O vacancy near the monoclinic-HfO2(001)/amorphous-SiO2 interface, layer: amorphous SiO2, distance from interface 2: 3.5 Å, bonded atoms: 2 Si; TASK (remark: one site in one model; includes a wider rearrangement of the stack; the same calculation in HSE06 missed its lab check); Et − EV (+2/0, m-HfO2) 1.43 eV